{"formula": "wurtzite AlN", "sg": "P63mc", "case": "S on N's site next to a vacancy of N, charge -1, spin 1/2, about C1 symmetry, nucleus: Al with 2 N at 1.97 to 2.00 Å, 1 S at 2.33 Å and 1 Al at 2.45 Å, 2.81 Å from the atom with the most spin", "xc": "HSE06", "remark": "the isotropic part lacks core polarization", "principal ²⁷Al hyperfine value (smallest in size) [MHz]": -3.47, "principal ²⁷Al hyperfine value (middle in size) [MHz]": -35.6, "principal ²⁷Al hyperfine value (largest in size) [MHz]": -43.1}
{"formula": "alpha-Al2O3", "sg": "R-3c", "case": "Ru on Al's site, charge -2, spin 1/2, about C1 symmetry, nucleus: Al with 6 O at 1.75 to 2.02 Å, 3.53 Å from the atom with the most spin", "xc": "HSE06", "remark": "this charge is never the stable one; the isotropic part lacks core polarization", "principal ²⁷Al hyperfine value (smallest in size) [MHz]": 3.48, "principal ²⁷Al hyperfine value (middle in size) [MHz]": 4.32, "principal ²⁷Al hyperfine value (largest in size) [MHz]": 5.89}